formula; system; theory; remark; result
an isolated pair of neutral Pd and Os atoms; lowest electronic state found, relative to the separate atoms; scalar-relativistic r2SCAN; not checked against measurements; "interaction potential at an internuclear distance of 0.9 Å 409.2 eV; interaction potential at an internuclear distance of 1 Å 246.3 eV"
bilayer α-In2Se3 with oppositely polarized layers (tetrahedral sides outward) in AbBcA BaCcB registry; sites lettered from the bottom, anions in capitals; rev-vdW-DF2; "not checked against measurements; a layer's own planes slip at some shifts, so it may keep its form only by symmetry; sensitive to the choice of valence shells"; interlayer distance between facing atomic planes 2.927 Å
amorphous multicomponent oxide with In, Ga and Zn cations in a mole ratio of 2:3:1; random atom, defect-free; HSE06 ΔSCF on r2SCAN geometries; "not checked against measurements; a learned potential made the glass"; "mean Ga 2p core-level binding-energy shift over 4 sites (relative to the Ga mean in the defect-free film) 0.21 eV; Ga 2p binding energy minus its mean over Ga atoms in the defect-free film, lowest of 4 sites -0.15 eV; shift in Ga 2p core-electron binding energy (ΔCEBE) from the Ga average of the film without defects, maximum of 4 sites 0.52 eV; 1σ scatter in ΔEB(Ga 2p) over 4 sites 0.28 eV; mean In 3d core-level binding-energy shift over 4 sites (relative to the In mean in the defect-free film) -0.27 eV; In 3d binding energy minus its mean over In atoms in the defect-free film, lowest of 4 sites -0.65 eV"
atomic H adsorbed on α-cristobalite SiO2(101) with 4.9 single silanols per nm²; coverage 0.61 per nm²; rev-vdW-DF2//r2SCAN+rVV10; the same calculation in r2SCAN+rVV10 missed its lab check; "adsorbate binding energy Eb (more negative = stronger binding) -0.07 eV; E_ads (vs. ½ H2) 2.36 eV"
one added water molecule (whole or as two hydroxyls) in amorphous In-Zn oxide (In:Zn = 2:1); at a site beside a void where it rests at charge 0 as two hydroxyls, with O bonded to Zn at 2.00 Å, In at 2.17 Å, In at 2.56 Å, and O bonded to Zn at 1.93 Å, Zn at 1.98 Å, In at 2.55 Å, Fermi level at the conduction band minimum, against water vapour; hybrid DFT (HSE06); "a learned potential made the glass; not checked against measurements, and a related check on crystals missed; without dispersion; one site in one model"; ΔEf (charge 0) -1.16 eV
the aqueous cleavage of the Si-O bond of Si(OH)2F-OSiH3 (a cluster model of SiO2) by NH3; 3 further explicit waters, etchant at 1 mol/L, associative path; ωB97M-V/SMD//B3LYP-D4; this method missed its lab check; "Int3 adduct free energy vs. free reactants (25 °C) 78.2 kJ mol⁻¹; G_rel of the 4th TS (Si–O bond-breaking step, 25 °C, separated reactants as reference) 83.5 kJ mol⁻¹; relative Gibbs energy of the post-reaction complex (25 °C, separated reactants as zero) 29.8 kJ mol⁻¹"
the reaction Mo(HI)N* → MoN* + HI* on Mo/N-terminated β-Mo2N(001); -; rev-vdW-DF2; this method puts whole depositions too far uphill; surface reaction energy ΔE, each adsorbate in its own cell 0.21 eV
CH2N(ads) → CH2(ads) + N(ads) on Si-terminated C54-phase TiSi2(111); -; RPBE//rev-vdW-DF2; not checked against measurements; surface reaction energy ΔE, each adsorbate in its own cell -0.56 eV